Computed values

* cubic GaSb (F-43m), 90° partial dislocation of Shockley type, Burgers vector 1/6⟨112⟩, line along ⟨110⟩, glide plane (111), core structure: glide set, with the single-period reconstruction, dipole array with cores 21 Å apart: dielectric-dependent r2SCAN hybrid on r2SCAN geometries (remark: the same calculation in HSE06 missed its lab check; the cell has little or no gap, so it may not be converged; an electronic state is unsure; bands overlap or are partly filled) energy of the highest occupied state above the bulk valence band maximum, taken over both cores, for a bulk band gap of 0.7 eV 0.04 eV, lowest empty electronic level of the two cores, referenced to the bulk E_v (E_g,bulk = 0.7 eV) 0.13 eV
* cubic Si (Fd-3m), intrinsic Frank partial, Burgers vector 1/3⟨111⟩, line along ⟨110⟩, fault plane (111), core structure: 5/7 ring, with every atom fourfold, dipole array with cores 16 Å apart: dielectric-dependent r2SCAN hybrid on r2SCAN geometries (remark: the same calculation in HSE06 missed its lab check) energy of the highest occupied state above the bulk valence band maximum, for a bulk band gap of 1.14 eV 0.16 eV, lowest unoccupied state above the bulk valence band maximum, for a bulk band gap of 1.14 eV 0.90 eV